Calculated properties

[DFT (PBE)] Mo₃ReS₃Se₂Te₃ [Cm]: DOS within ~0.4 eV of EF = 0.225 states/eV per atom
[r2SCAN meta-GGA] NbHfCN [R3m], neutral carbon-site vacancy, periodic cell with 28 atoms: DOS within ~0.4 eV of EF = 0.353 states/eV per atom
[optB88-vdW] PdTeSe [P3m1]: DOS within ~0.4 eV of EF = 0.465 states/eV per atom
[DFT (PBE)] BaPtSi [P213]: DOS within ~0.4 eV of EF = 0.251 states/eV per atom
[DFT (PBEsol)] MoTiSi₂ [Pmn2₁]: DOS within ~0.4 eV of EF = 0.579 states/eV per atom
[PBE+rVV10L] CuAl₂ [P3̄m1], gold substituting for copper, biaxial ε∥ = +2% in (0001) ({111} in cubic indices), 1/9 substitution: DOS within ~0.4 eV of EF = 0.294 states/eV per atom
[DFT (PBEsol)] W₂NbS₃Se₃, 2D form: DOS within ~0.4 eV of EF = 0.360 states/eV per atom
[DFT (PBE)] WMoN2 [P3m1], neutral N vacancy (site 1 of 4), 32-atom cell: DOS within ~0.4 eV of EF = 0.428 states/eV per atom
[rev-vdW-DF2] Ti2CN [R-3m]: DOS within ~0.4 eV of EF = 0.342 states/eV per atom
[DFT (PBEsol)] HgPt₅P [P4/mmm], iron substituting for platinum (12-fold site), substituted fraction x = 1/20: DOS within ~0.4 eV of EF = 0.487 states/eV per atom, spin polarization around the Fermi energy = -22.84 %, total magnetization of the cell = 3.503 μB, highest spin magnetic moment among all atomic sites = 3.083 μB
[DFT (PBE)] Ta₂ZrC₃ [Pmmm], neutral interstitial carbon, periodic cell with 24 atoms: DOS within ~0.4 eV of EF = 0.280 states/eV per atom
[PBE+D3(BJ)] Cd₃SSe₂ [P3̄m1]: DOS within ~0.4 eV of EF = 0.136 states/eV per atom
[PBE+D3(BJ)] MoNbS₃Se [P3m1]: DOS within ~0.4 eV of EF = 0.379 states/eV per atom
[DFT (PBEsol)] TiAlO3 [R3c]: DOS within ~0.4 eV of EF = 0.497 states/eV per atom, spin polarization around the Fermi energy = 91.49 %, highest spin magnetic moment among all atomic sites = 0.679 μB
[revPBE] cubic tin monophosphide, neutral tin-site vacancy, periodic cell with 32 atoms: DOS within ~0.4 eV of EF = 0.364 states/eV per atom
[DFT (PBE)] Mg6GaSb [Pmm2], neutral Mg-on-Sb antisite, 32-atom cell: DOS within ~0.4 eV of EF = 0.439 states/eV per atom
[DFT (PBEsol)] HfSTe [P3m1], neutral tellurium-site vacancy (site 4 of 4), periodic cell with 36 atoms: DOS within ~0.4 eV of EF = 0.354 states/eV per atom
[PBE+D3(BJ)] RbSr3AsSe2 [P4/mmm], Sn substituting for As, 1 in 4: DOS within ~0.4 eV of EF = 0.329 states/eV per atom
[DFT (PBE)] TiRuIr2O8 [Pmmm]: DOS within ~0.4 eV of EF = 0.521 states/eV per atom
[DFT (PBE)] Bi₂Cs [Fd3̄m], germanium substituting for bismuth, substituted fraction x = 1/16: DOS within ~0.4 eV of EF = 0.462 states/eV per atom
[r2SCAN meta-GGA] PdAs2 [Pa-3], S substituting for As, 12.5% S: DOS within ~0.4 eV of EF = 0.291 states/eV per atom
[DFT-LDA] Ti₆CN₅ [C2/m], oxygen substituting for nitrogen (site 3 of 3), x_O = 10%: DOS within ~0.4 eV of EF = 0.389 states/eV per atom
[PW91] YNb6Sn6 [P6/mmm]: DOS within ~0.4 eV of EF = 0.439 states/eV per atom
[LAK] MoWTaN₃ [Pmn2₁], neutral tantalum-site vacancy, periodic cell with 24 atoms: DOS within ~0.4 eV of EF = 0.304 states/eV per atom
[DFT (PBEsol)] Bi₂Ag₉Au [Cmmm]: DOS within ~0.4 eV of EF = 0.293 states/eV per atom
[PBE+rVV10L] CoCuSi4 [R-3m]: DOS within ~0.4 eV of EF = 0.298 states/eV per atom
[DFT (PBEsol)] TaAlCSi [R3m]: DOS within ~0.4 eV of EF = 0.275 states/eV per atom
[r2SCAN meta-GGA] MoB₂ (molybdenum diboride) [P6₃/mmc]: DOS within ~0.4 eV of EF = 0.271 states/eV per atom
[DFT-LDA] CsCl-type cobalt aluminide (remark: doubtful): DOS within ~0.4 eV of EF = 0.441 states/eV per atom
[DFT (PBE)] LaNiBN [P4/nmm], neutral B-on-Ni antisite, 32-atom cell: DOS within ~0.4 eV of EF = 0.361 states/eV per atom
[r2SCAN+D3(BJ)] Rh₃Th [Pm3̄m]: DOS within ~0.4 eV of EF = 0.873 states/eV per atom
[TPSS] Ga₂AsSb [R3m]: DOS within ~0.4 eV of EF = 0.042 states/eV per atom